BEEF-vdW on rev-vdW-DF2 geometries predicts that an ordered monolayer of the phosphonic acid C11H25O4P (R-PO(OH)2 → RPO3H* + ½ H2, R = 11-hydroxyundecyl) on bare Ir(111) (5.24 molecules per nm², 1 per cell) (remark: not checked against measurements) has a work function of the uncoated surface of 5.72 eV.